Computed values

When Li replacing Au (site 2 of 2) in MgAu$_6$Ag [P$\bar{6}$m2, No. 187] (1 in 18) is calculated with optB86b-vdW (remark: doubtful: it includes the strain energy of another functional's geometry), the substitution energy is -0.89 eV.
When Pt replacing Co in full-Heusler Co$_2$FeAl (1 in 16) is calculated with DFT-PBEsol, the substitution energy is -0.26 eV.
When Cd replacing Pd in Ag$_2$PdSn [P$\bar{6}$m2, No. 187] (1 in 9) is calculated with vdW-DF2 (remark: doubtful: it includes the strain energy of another functional's geometry), the substitution energy is -0.53 eV.
We ran DFT-r2SCAN on Pd replacing Pt (site 3 of 4) in HfPt$_9$Zn$_2$ [P4/mmm, No. 123] (1 in 18) and found that its substitution energy is 0.09 eV.
We ran mBEEF on Hf replacing Sc in Sc$_2$InAlN$_4$ [Cmmm, No. 65] (1 in 8) (remark: doubtful: it includes the strain energy of another functional's geometry) and found that its substitution energy is 0.66 eV.
We ran DFT-r2SCAN on Tl replacing K in K$_2$LiScCl$_6$ [I4/m, No. 87] (1 in 10) and found that its substitution energy is 2.13 eV.
We ran SCAN+rVV10 on Pd replacing S in orthorhombic InS (1 in 16) (remark: doubtful: it includes the strain energy of another functional's geometry) and found that its substitution energy is 1.94 eV.
When Ag replacing Sn (site 1 of 2) in MgPbSnS$_3$ [P3m1, No. 156] (1 in 8) is calculated with DFT (LDA), the substitution energy is 0.58 eV.
We ran PET-OMat-S (machine-learned potential) on Ni replacing Ir in TiIrCo$_6$ [P4/mmm, No. 123] (1 in 4) and found that its substitution energy is 0.00 eV.
When Pb replacing Al in AlB$_2$As$_3$ [I$\bar{4}$m2, No. 119] (1 in 9) is calculated with MACE-MPA-0+D3(BJ) (machine-learned potential), the substitution energy is 1.44 eV.
We ran DFT-r2SCAN on Fe replacing Bi in La$_7$Bi$_2$SbN$_2$ [I4/mmm, No. 139] (1 in 4) and found that its substitution energy is 4.10 eV.
When B replacing N (next to 4 Al) in WMoAl$_2$N$_4$ [P3m1, No. 156] (1 in 16) is calculated with DFT-r2SCAN, the substitution energy is 7.46 eV.
When Br replacing O in plattnerite (PbO$_2$) (1 in 16) is calculated with DFT-r2SCAN, the substitution energy is 1.58 eV.
We ran r2SCAN+SOC on Al replacing Si in Ba$_2$Ga$_3$Si [P$\bar{6}$m2, No. 187] (1 in 4) (remark: doubtful: it includes the strain energy of another functional's geometry) and found that its substitution energy is 0.12 eV.
We ran DFT-HSE06 on Al replacing Ge in CaYAuGe [F$\bar{4}$3m, No. 216] (1 in 8) and found that its substitution energy is 0.57 eV.
When Pb replacing Au in NbAu$_2$ [P6/mmm, No. 191] (1 in 18) is calculated with r2SCAN+rVV10 (remark: doubtful: it includes the strain energy of another functional's geometry), the substitution energy is 2.06 eV.
We ran DFT (LDA) on Hg replacing Zn (site 2 of 2) in Zn$_3$Ta$_2$O$_8$ [C2/c, No. 15] (1 in 6) (remark: doubtful: it includes the strain energy of another functional's geometry) and found that its substitution energy is 2.90 eV.
When Pb replacing As in beta-As$_2$Te$_3$ (1 in 14) is calculated with PBEsol+D3 (remark: doubtful: it includes the strain energy of another functional's geometry), the substitution energy is 0.02 eV.
We ran DFT-r2SCAN on Cd replacing Si in FeSi-type RuSi [P2$_1$3, No. 198] (1 in 16) and found that its substitution energy is 3.16 eV.
We ran r2SCAN+rVV10 on In replacing Co in CsCl-type CoSi (1 in 16) (remark: doubtful: it includes the strain energy of another functional's geometry) and found that its substitution energy is 6.44 eV.
We ran PET-OMAD-S (machine-learned potential) on Si replacing Cu in infinite-layer CaCuO$_2$ (1 in 8) and found that its substitution energy is -4.53 eV.
We ran DFT (LDA) on Br replacing S in TiS [P$\bar{6}$m2, No. 187] (1 in 18) (remark: doubtful: it includes the strain energy of another functional's geometry) and found that its substitution energy is 2.20 eV.
We ran optPBE-vdW on Ga substituting for Co (next to 7 Co, 6 Ge and 1 Ni) in Co5Ni2Ge4 [P3m1] (1 in 15) (remark: doubtful: it includes the strain energy of another functional's geometry) and found that its substitution energy is 0.24 eV.
We ran SevenNet-l3i5 (machine-learned potential) on Cr replacing Pd in PdSe$_2$ [Pa$\bar{3}$, No. 205] (1 in 8) and found that its substitution energy is -0.48 eV.
When As replacing Zn in ZnTe [P6$_4$22, No. 181] (1 in 12) is calculated with DFT-PBEsol, the substitution energy is 1.91 eV.
When Au substituting for Pt (6-fold site) in PuPt5 [F-43m] (1 in 20) is calculated with BEEF-vdW (remark: not the ground state; doubtful: it includes the strain energy of another functional's geometry), the substitution energy is 0.37 eV.
We ran MACE-MPA-0 (machine-learned potential) on Rh substituting for Pt in L12 PtNi3 [Pm-3m] (1 in 8) and found that its substitution energy is 0.38 eV.
We ran DFT-PBEsol on Ir replacing Rh in Sr$_3$Au$_2$Rh$_2$Ge$_4$ [C2/m, No. 12] (1 in 6) and found that its substitution energy is 0.31 eV.
When Cd replacing Zn (next to 1 Rh, 9 Ti and 4 Zn) in Ti$_3$RhZn$_2$ [P4mm, No. 99] (1 in 8) is calculated with DFT-HSE06, the substitution energy is 0.70 eV.
When As replacing N in Li$_8$N$_2$Te [I4$_1$md, No. 109] (1 in 8) is calculated with MS-PBEl (remark: doubtful: it includes the strain energy of another functional's geometry), the substitution energy is -0.40 eV.
When Pb replacing Al in MgCu2-type LaAl$_2$ (1 in 32) is calculated with PET-OMat-S (machine-learned potential), the substitution energy is 0.59 eV.
When Te substituting for I (3-fold site) in Rb2NbBr2I4 [C2/m] (1 in 16) is calculated with DFT-r2SCAN, the substitution energy is 0.71 eV.